First-principles data

compound & symmetry & functional & result \\
\hline
TaCoSi & P42/mmc & DFT-r2SCAN & R(589 nm) 49.05 %; index of refraction at 589 nm 4.392; k at 589 nm 2.325; index of refraction at 193 nm 1.809; k at 193 nm 2.766 \\
orthorhombic Ag6 Al1 Ti1 & Pmm2 & DFT-PBEsol & R(589 nm) 65.82 %; k at 589 nm 4.583; k at 193 nm 1.719 \\
tetragonal Au1 Co4 Sn5 & P4/mmm & DFT-PBEsol & R(589 nm) 55.30 %; index of refraction at 193 nm 1.138 \\
monoclinic Au2 Pd6 Re1 & C2/m & DFT-PBEsol & R(589 nm) 69.40 %; index of refraction at 589 nm 2.828; k at 589 nm 4.724; index of refraction at 193 nm 1.136; k at 193 nm 1.658 \\